Computed values

DFT-PBEsol predicts that B₄P₃Bi (I4̄2m) (remark: doubtful) has a mean electronic relative permittivity of 11.81 and a long-wavelength refractive index (mean over directions) of 3.436.